Relaxed structures from a DFT study of interstitial O at the As core of the 30° Shockley partial in GaAs (F-43m)

They can include metastable forms and reference structures, such as a clean host or a free molecule. Learned potentials proposed many of the starting structures, and made any amorphous part.

The defect in the dipole's cell (As288Ga288O), relaxed in r2SCAN:
577
Lattice="21.4436 -19.6645 0.9696 20.3312 19.6645 -0.8532 0 0 16.0337" pbc="T T T"
As 12.493 9.403 -0.36
Ga 28.725 10.225 -0.284
As 17.196 6.135 -0.185
As 24.152 6.124 -0.152
Ga 19.517 6.943 -0.151
Ga 26.459 6.937 -0.204
As 19.489 9.396 -0.162
As 26.428 9.389 -0.207
Ga 14.828 10.212 -0.233
Ga 21.806 10.208 -0.155
As 14.855 12.673 -0.204
Ga 17.263 3.686 -0.122
Ga 24.22 3.671 -0.099
As 21.806 12.663 -0.117
Ga 17.186 13.486 -0.129
Ga 24.116 13.48 -0.144
As 24.137 15.935 -0.063
As 17.251 15.942 -0.041
Ga 19.58 16.778 -0.012
Ga 26.863 -2.857 0.235
Ga 13.022 -2.934 0.255
As 10.782 -3.919 0.428
As 31.644 -3.586 0.395
Ga 10.744 -6.329 0.452
Ga 31.624 -6.067 0.495
As 8.396 -7.004 0.6
Ga 6.101 -2.9 0.732
Ga 34 -2.809 0.864
As 6.196 -0.434 0.924
Ga 3.94 0.432 0.983
As 41.219 -0.424 1.109
Ga 38.93 0.411 1.167
As 4.207 2.887 1.213
As 34.162 -0.367 1.283
Ga 6.547 3.734 1.276
As 6.623 6.181 1.364
Ga 34.487 3.745 1.507
As 34.526 6.187 1.536
As 9.904 -0.825 1.629
Ga 8.981 6.927 1.56
Ga 11.327 10.253 1.617
As 11.403 2.751 1.687
As 32.188 2.994 1.676
As 13.68 6.115 1.72
Ga 29.909 6.995 1.673
As 29.893 9.435 1.696
Ga 13.716 3.655 1.794
As 27.622 6.135 1.792
Ga 16.009 6.937 1.804
As 15.996 9.395 1.785
As 22.96 9.387 1.845
Ga 18.322 10.21 1.84
Ga 25.269 10.197 1.808
As 25.258 12.648 1.842
As 18.435 2.857 1.905
As 25.383 2.856 1.909
Ga 20.747 3.672 1.917
Ga 27.68 3.678 1.85
As 20.68 6.124 1.861
Ga 22.992 6.935 1.854
As 18.338 12.667 1.878
Ga 20.657 13.487 1.898
As 23.225 -0.418 2.044
As 30.044 -0.409 1.955
Ga 11.975 0.362 1.992
Ga 25.524 0.404 2.007
As 20.707 15.944 1.985
Ga 23.02 16.784 1.97
As 16.295 -0.414 2.095
Ga 18.59 0.409 2.061
As 18.725 -16.789 2.213
Ga 21.035 -15.956 2.182
As 21.047 -3.684 2.183
Ga 16.421 -2.867 2.202
Ga 23.359 -2.868 2.188
As 21.103 -13.501 2.254
Ga 16.498 -12.672 2.313
Ga 23.422 -12.68 2.266
As 16.504 -10.222 2.332
As 23.448 -10.224 2.29
Ga 18.812 -9.406 2.289
Ga 25.771 -9.405 2.333
As 18.792 -6.953 2.267
As 25.766 -6.95 2.305
Ga 14.163 -6.164 2.341
Ga 21.103 -6.136 2.253
As 14.13 -3.71 2.289
As 28.054 -3.678 2.283
Ga 30.374 -2.821 2.321
Ga 28.094 -6.133 2.377
Ga 9.54 -3.146 2.391
Ga 32.17 0.654 2.378
As 30.449 -10.26 2.484
Ga 11.879 -9.445 2.464
As 11.867 -7.001 2.489
As 32.793 -6.936 2.535
Ga 7.229 -6.214 2.626
O 9.041 0.347 2.586
As 7.221 -3.765 2.692
Ga 35.135 -6.152 2.759
As 35.19 -3.694 2.846
Ga 37.545 -2.891 2.942
Ga 7.248 0.565 2.936
As 2.833 -0.415 2.992
Ga 0.545 0.422 3.042
As 37.788 -0.438 3.153
Ga 35.506 0.364 3.248
As 7.665 2.953 3.33
As 35.614 2.853 3.462
Ga 10.102 3.528 3.603
As 10.15 6.037 3.589
Ga 33.38 6.986 3.56
As 12.488 9.396 3.648
Ga 31.083 3.846 3.691
As 31.05 6.261 3.681
Ga 12.474 6.917 3.695
Ga 28.738 10.22 3.722
As 14.925 2.85 3.837
As 28.841 2.861 3.842
As 17.187 6.123 3.824
Ga 26.465 6.947 3.802
As 19.487 9.392 3.846
As 26.433 9.398 3.801
Ga 14.821 10.214 3.776
As 14.844 12.678 3.807
As 21.919 2.855 3.931
Ga 17.251 3.67 3.889
Ga 24.221 3.671 3.908
As 24.16 6.125 3.855
Ga 19.51 6.937 3.858
Ga 21.805 10.207 3.854
As 21.812 12.664 3.89
Ga 17.176 13.486 3.885
Ga 24.124 13.483 3.865
As 24.165 15.942 3.942
Ga 22.069 0.405 4.038
Ga 28.916 0.38 3.979
As 17.231 15.942 3.98
Ga 19.558 16.776 4.003
As 19.777 -0.417 4.056
As 26.631 -0.421 4.055
Ga 15.087 0.408 4.082
As 22.173 -16.781 4.181
Ga 17.574 -15.965 4.234
Ga 24.5 -15.948 4.197
As 17.584 -3.691 4.206
As 24.533 -3.689 4.216
Ga 19.885 -2.868 4.178
As 12.773 -0.444 4.183
As 17.638 -13.507 4.3
As 24.578 -13.493 4.274
Ga 19.948 -12.683 4.267
Ga 26.906 -12.668 4.338
As 19.966 -10.227 4.291
Ga 15.352 -9.416 4.347
Ga 22.281 -9.409 4.29
As 15.333 -6.967 4.332
As 22.267 -6.954 4.267
Ga 17.636 -6.143 4.272
Ga 24.587 -6.14 4.294
Ga 12.957 -2.89 4.281
Ga 26.851 -2.865 4.251
As 13.052 -10.244 4.435
As 26.945 -10.21 4.353
As 29.299 -6.932 4.408
As 31.66 -3.584 4.4
Ga 29.284 -9.406 4.459
Ga 10.68 -6.153 4.489
Ga 31.63 -6.066 4.5
As 10.65 -3.674 4.495
As 8.388 -6.996 4.611
Ga 6.143 -2.897 4.754
Ga 34.04 -2.846 4.856
As 6.297 -0.434 4.937
Ga 32.256 0.649 4.861
Ga 4.009 0.428 5.007
As 41.15 -0.423 5.139
Ga 38.862 0.413 5.208
As 4.206 2.889 5.235
As 34.378 -0.433 5.278
Ga 6.529 3.76 5.326
As 6.62 6.198 5.399
Ga 34.509 3.749 5.486
As 34.535 6.19 5.543
As 32.227 2.974 5.639
Ga 8.983 6.927 5.553
Ga 11.326 10.255 5.623
As 11.365 2.783 5.702
As 13.669 6.108 5.729
Ga 29.903 7.003 5.712
As 29.891 9.44 5.717
Ga 13.711 3.644 5.804
Ga 27.672 3.682 5.828
As 27.617 6.138 5.8
Ga 16.003 6.932 5.811
As 15.994 9.391 5.79
Ga 18.321 10.204 5.847
Ga 25.269 10.196 5.817
As 30.245 -0.352 5.948
As 18.44 2.857 5.91
As 25.377 2.856 5.918
Ga 20.75 3.672 5.924
As 20.681 6.123 5.867
Ga 22.994 6.934 5.858
As 22.959 9.386 5.853
As 25.256 12.646 5.855
As 18.339 12.661 5.882
Ga 20.658 13.484 5.903
Ga 18.609 0.409 6.035
Ga 25.488 0.403 6.045
As 20.708 15.94 5.985
Ga 23.02 16.78 5.968
As 16.322 -0.425 6.052
As 23.199 -0.421 6.07
As 18.709 -16.788 6.226
Ga 21.022 -15.954 6.196
As 21.045 -3.687 6.198
Ga 16.418 -2.876 6.198
Ga 23.355 -2.871 6.2
Ga 11.612 0.387 6.239
As 21.098 -13.499 6.265
Ga 16.504 -12.669 6.319
Ga 23.417 -12.673 6.278
As 16.506 -10.22 6.344
As 23.449 -10.218 6.299
Ga 18.814 -9.406 6.3
Ga 25.773 -9.398 6.347
As 18.791 -6.954 6.281
As 25.775 -6.941 6.314
Ga 14.168 -6.168 6.338
Ga 21.102 -6.139 6.265
As 14.126 -3.717 6.27
As 28.078 -3.659 6.287
Ga 30.403 -2.784 6.319
Ga 11.88 -9.452 6.44
As 11.873 -7.012 6.435
Ga 28.106 -6.12 6.384
As 30.45 -10.26 6.489
As 32.789 -6.934 6.546
Ga 7.226 -6.215 6.639
Ga 9.515 -2.999 6.612
As 7.221 -3.774 6.729
Ga 35.129 -6.149 6.778
As 35.174 -3.69 6.882
Ga 37.524 -2.879 6.964
As 2.82 -0.417 6.969
Ga 0.544 0.425 7.023
Ga 7.322 0.457 6.999
As 9.497 -0.604 7.245
As 37.704 -0.42 7.209
Ga 35.409 0.441 7.338
As 7.736 2.876 7.305
As 35.597 2.898 7.483
Ga 10.137 3.605 7.628
As 10.149 6.084 7.604
Ga 33.373 6.987 7.567
Ga 31.085 3.727 7.676
As 31.07 6.179 7.679
Ga 12.485 6.932 7.705
As 12.492 9.406 7.655
Ga 28.723 10.223 7.733
As 14.944 2.851 7.84
As 28.814 2.885 7.84
As 17.194 6.131 7.83
Ga 26.458 6.936 7.813
As 26.427 9.388 7.81
Ga 14.827 10.213 7.784
As 14.854 12.674 7.813
Ga 29.004 0.44 7.912
As 21.915 2.853 7.941
Ga 17.259 3.68 7.891
Ga 24.22 3.671 7.917
As 24.152 6.123 7.865
Ga 19.515 6.941 7.864
As 19.488 9.394 7.854
Ga 21.805 10.207 7.862
As 21.805 12.662 7.9
Ga 17.185 13.486 7.889
Ga 24.114 13.478 7.874
As 26.706 -0.41 8.03
Ga 15.214 0.412 8.049
As 17.247 15.941 7.977
As 24.136 15.933 7.953
Ga 19.575 16.777 8.009
As 12.967 -0.461 8.12
As 19.737 -0.416 8.072
Ga 22.036 0.401 8.057
As 22.169 -16.779 8.19
Ga 24.492 -15.943 8.208
As 17.569 -3.689 8.215
As 24.544 -3.681 8.222
Ga 19.873 -2.867 8.186
Ga 17.574 -15.961 8.252
As 17.637 -13.504 8.311
As 24.576 -13.488 8.284
Ga 19.947 -12.682 8.279
As 19.97 -10.226 8.3
Ga 22.285 -9.407 8.301
As 15.32 -6.966 8.342
As 22.274 -6.953 8.276
Ga 17.625 -6.142 8.282
Ga 24.593 -6.135 8.301
Ga 12.99 -2.92 8.284
Ga 26.865 -2.857 8.252
Ga 26.903 -12.66 8.364
As 13.032 -10.228 8.443
As 26.942 -10.205 8.371
Ga 15.341 -9.417 8.356
As 29.295 -6.935 8.418
As 31.644 -3.586 8.412
Ga 29.284 -9.409 8.468
Ga 10.731 -6.306 8.478
Ga 31.624 -6.067 8.512
As 10.758 -3.895 8.472
As 8.393 -7.007 8.617
Ga 6.098 -2.896 8.754
Ga 33.999 -2.808 8.881
As 6.131 -0.423 8.925
Ga 3.893 0.45 9.014
As 41.203 -0.425 9.143
Ga 38.919 0.411 9.193
As 4.21 2.893 9.236
As 34.163 -0.367 9.301
Ga 6.573 3.695 9.308
As 6.63 6.153 9.399
Ga 34.487 3.743 9.524
As 34.527 6.184 9.552
Ga 8.978 6.932 9.575
Ga 11.327 10.254 9.634
As 11.425 2.809 9.691
As 32.188 2.993 9.693
As 13.688 6.13 9.735
Ga 29.909 6.995 9.69
As 29.892 9.434 9.712
As 9.581 -0.62 9.776
Ga 13.742 3.674 9.806
As 27.622 6.135 9.808
Ga 16.017 6.945 9.82
As 16 9.401 9.801
Ga 25.272 10.202 9.824
As 18.435 2.858 9.919
As 25.384 2.857 9.926
Ga 20.748 3.672 9.933
Ga 27.681 3.679 9.867
As 20.68 6.124 9.877
Ga 22.993 6.937 9.87
As 22.962 9.39 9.861
Ga 18.326 10.213 9.856
As 18.34 12.669 9.895
As 25.265 12.654 9.857
Ga 20.66 13.488 9.916
As 30.044 -0.409 9.972
Ga 25.529 0.404 10.022
As 20.709 15.943 10.003
Ga 23.024 16.778 9.987
As 16.29 -0.418 10.103
As 23.231 -0.418 10.056
Ga 11.771 0.393 10.057
Ga 18.585 0.41 10.07
As 18.718 -16.789 10.235
Ga 21.027 -15.954 10.208
As 21.05 -3.686 10.198
Ga 16.417 -2.871 10.217
Ga 23.36 -2.867 10.204
As 21.099 -13.499 10.276
Ga 16.498 -12.674 10.329
Ga 23.417 -12.677 10.291
As 16.505 -10.225 10.347
As 23.446 -10.221 10.312
Ga 18.812 -9.408 10.305
As 18.795 -6.956 10.283
As 25.765 -6.946 10.327
Ga 21.105 -6.138 10.27
As 14.125 -3.711 10.3
As 28.054 -3.678 10.3
Ga 30.374 -2.821 10.338
Ga 25.768 -9.399 10.361
Ga 14.162 -6.164 10.355
Ga 28.094 -6.134 10.395
Ga 9.56 -3.011 10.406
Ga 32.17 0.654 10.396
As 30.448 -10.257 10.502
Ga 11.879 -9.448 10.477
As 11.868 -7.006 10.498
As 32.793 -6.935 10.553
Ga 7.235 -6.199 10.637
As 7.254 -3.754 10.698
Ga 35.134 -6.151 10.776
Ga 7.496 0.416 10.801
As 35.189 -3.694 10.864
Ga 37.543 -2.892 10.961
As 2.828 -0.422 11.021
Ga 0.543 0.423 11.072
As 37.783 -0.439 11.178
Ga 35.502 0.364 11.27
As 7.795 2.832 11.297
As 35.61 2.853 11.481
Ga 10.174 3.588 11.623
As 10.163 6.073 11.61
Ga 33.38 6.983 11.576
Ga 31.083 3.846 11.707
As 31.05 6.261 11.697
Ga 12.493 6.931 11.714
As 12.494 9.406 11.666
Ga 28.738 10.223 11.737
As 17.192 6.127 11.84
Ga 26.466 6.948 11.818
As 26.433 9.4 11.817
Ga 14.827 10.22 11.794
As 14.847 12.682 11.825
As 14.933 2.855 11.851
As 21.92 2.856 11.947
As 28.841 2.861 11.859
Ga 17.258 3.673 11.905
Ga 24.222 3.673 11.924
As 24.16 6.126 11.871
Ga 19.514 6.94 11.874
As 19.491 9.395 11.862
Ga 21.809 10.211 11.87
As 21.819 12.668 11.906
Ga 17.179 13.488 11.902
Ga 24.132 13.489 11.88
Ga 22.077 0.406 12.048
Ga 28.915 0.38 11.996
As 17.234 15.943 11.997
As 24.185 15.949 11.956
Ga 19.562 16.776 12.021
As 19.788 -0.417 12.058
As 26.631 -0.421 12.072
Ga 15.081 0.41 12.074
As 22.178 -16.78 12.2
Ga 24.507 -15.948 12.217
As 17.588 -3.694 12.216
As 24.532 -3.685 12.234
Ga 19.888 -2.869 12.191
As 12.765 -0.443 12.161
Ga 17.569 -15.965 12.255
As 17.635 -13.506 12.319
As 24.58 -13.493 12.295
Ga 19.944 -12.682 12.287
As 19.963 -10.226 12.309
Ga 22.278 -9.407 12.31
As 15.336 -6.972 12.342
As 22.266 -6.953 12.286
Ga 17.637 -6.145 12.286
Ga 24.584 -6.135 12.313
Ga 12.951 -2.893 12.29
Ga 26.852 -2.865 12.268
Ga 26.913 -12.681 12.362
As 13.053 -10.248 12.447
As 26.948 -10.219 12.374
Ga 15.353 -9.42 12.361
As 29.299 -6.934 12.426
As 31.659 -3.585 12.417
Ga 29.284 -9.407 12.48
Ga 10.679 -6.155 12.488
Ga 31.629 -6.067 12.518
As 10.652 -3.681 12.484
As 8.387 -6.993 12.624
Ga 6.172 -2.892 12.752
Ga 34.039 -2.847 12.874
As 6.423 -0.43 12.88
Ga 32.254 0.65 12.88
Ga 4.094 0.419 12.98
As 41.153 -0.424 13.164
Ga 38.864 0.414 13.231
As 4.247 2.877 13.234
As 34.374 -0.434 13.298
Ga 6.598 3.676 13.302
As 6.645 6.14 13.394
Ga 34.507 3.751 13.505
As 34.533 6.191 13.562
Ga 8.988 6.925 13.58
Ga 11.328 10.254 13.643
As 11.396 2.789 13.72
As 32.225 2.975 13.657
As 13.679 6.115 13.749
Ga 29.903 7.004 13.728
As 29.891 9.441 13.732
Ga 13.731 3.653 13.823
Ga 27.671 3.683 13.845
As 27.617 6.139 13.816
Ga 16.011 6.938 13.828
As 15.999 9.396 13.807
Ga 25.271 10.199 13.834
As 18.443 2.859 13.928
As 25.376 2.857 13.935
Ga 20.753 3.675 13.941
As 20.683 6.126 13.885
Ga 22.996 6.937 13.875
As 22.962 9.389 13.87
Ga 18.326 10.209 13.863
As 25.26 12.65 13.872
As 18.344 12.665 13.899
Ga 20.664 13.487 13.918
As 16.352 -0.424 14.031
As 30.243 -0.351 13.966
Ga 18.631 0.411 14.034
As 20.719 15.944 13.999
Ga 23.035 16.783 13.978
As 23.198 -0.419 14.087
Ga 25.487 0.403 14.062
As 18.71 -16.787 14.243
Ga 21.024 -15.955 14.212
As 21.044 -3.685 14.214
Ga 16.427 -2.876 14.208
Ga 23.354 -2.868 14.217
Ga 11.668 0.381 14.216
As 21.097 -13.499 14.283
Ga 16.502 -12.668 14.337
Ga 23.416 -12.673 14.295
As 23.448 -10.217 14.316
Ga 18.811 -9.404 14.318
As 18.79 -6.952 14.298
As 25.774 -6.939 14.329
Ga 14.172 -6.176 14.346
Ga 21.101 -6.137 14.283
As 14.138 -3.726 14.269
As 28.077 -3.658 14.305
Ga 30.402 -2.784 14.336
As 16.504 -10.219 14.362
Ga 25.772 -9.396 14.36
As 11.876 -7.019 14.436
Ga 28.105 -6.119 14.401
As 30.451 -10.262 14.509
Ga 11.882 -9.457 14.451
As 32.79 -6.934 14.564
Ga 9.536 -3.018 14.593
Ga 7.231 -6.21 14.655
As 7.233 -3.768 14.742
Ga 35.13 -6.149 14.796
As 35.175 -3.691 14.899
Ga 37.525 -2.879 14.98
As 2.879 -0.415 14.957
Ga 0.586 0.422 15.027
Ga 7.385 0.439 15.017
As 9.574 -0.622 15.162
As 37.702 -0.42 15.227
As 7.758 2.862 15.339
Ga 35.408 0.442 15.356
As 35.597 2.9 15.5
As 10.156 6.07 15.626
Ga 33.372 6.99 15.585
Ga 10.156 3.584 15.65
Ga 31.084 3.728 15.694
As 31.069 6.18 15.696
Ga 12.486 6.929 15.724
Ga 29.002 0.441 15.93
As 14.95 2.854 15.863
As 28.813 2.885 15.857
As 26.702 -0.409 16.048
Ga 15.296 0.422 16.037
As 21.915 2.854 15.959
As 13.079 -0.477 16.058
As 19.735 -0.414 16.088
Ga 22.034 0.402 16.075
As 22.185 -16.782 16.196
Ga 24.511 -15.953 16.209
As 17.569 -3.686 16.232
As 24.542 -3.68 16.239
Ga 19.873 -2.865 16.203
Ga 17.574 -15.96 16.268
As 17.636 -13.502 16.329
As 24.583 -13.496 16.291
Ga 19.946 -12.681 16.295
Ga 26.912 -12.673 16.349
As 19.968 -10.225 16.317
Ga 22.283 -9.406 16.317
As 22.272 -6.951 16.293
Ga 17.623 -6.14 16.299
Ga 24.592 -6.134 16.317
As 26.946 -10.214 16.372
Ga 15.34 -9.416 16.374
As 15.318 -6.964 16.359
As 29.295 -6.936 16.434
As 13.031 -10.225 16.461
Ga 29.284 -9.41 16.484
